DFT results

## (1 0 0) ZrZn2Sb surface (space group I-4m2), 6.0 Å film
r2SCAN results
work function: 4.09 eV

## (1 0 1) NiAuSn4 surface (space group P4/mmm), 11.2 Å film
r2SCAN results
work function: 4.27 eV

## (0 1 0) Sr2AgZn surface (space group Amm2), 4.5 Å film
optB88-vdW results
work function: 1.56 eV

## (1 1 0) Pd8Si2S surface (space group C2/m), 7.6 Å film
TM results
remark: doubtful: the cells may differ in a second way, such as a distortion that only some of them made, so their differences needn't come from the stated change
work function: 4.87 eV

## BaRuIrAs2, (100) thin film, about 8 Å thick, with Rh for the outermost Ru
MGGAC results
work function: 4.05 eV

## (1 0 0) WAlO4 surface (space group Cmmm), 12.7 Å film
WC results
work function: 7.09 eV

## ScZr3In3, (0001) thin film, about 12 Å thick (on the ordered crystal's own axes), with Cd for the outermost In
HISS results
remark: doubtful: this k-mesh is coarse for a metal
work function: 4.05 eV

## (11-20) TiV3C2P2 surface (space group P3m1), 7.6 Å film
HSEsol results
work function: 4.48 eV

## (1 1 0) VAgAl2 surface (space group P4/mmm), 5.8 Å film
PBEsol results
work function: 4.38 eV

## (1 1 0) half-Heusler ZrNiBi surface, 8.8 Å film
r²SCAN+rVV10 results
work function: 4.17 eV

## (10-10) La2Pd6Al surface (space group P-3m1), 5.0 Å film
HSE12s results
work function: 3.56 eV

## MnSbTe, neutral missing Sb atom (VSb) in a sheet, 36-atom cell
PBEsol results
remark: doubtful
work function: 4.41 eV